Computed values

Within r²SCAN+rVV10, Mg2ZnTe3 (space group Imm2) is found to have a shear modulus of 16 GPa and a Young's modulus of 42 GPa. Within r²SCAN+rVV10, La2In3Bi3 (space group Pmmm) is found to have a shear modulus of 24 GPa and a Young's modulus of 64 GPa.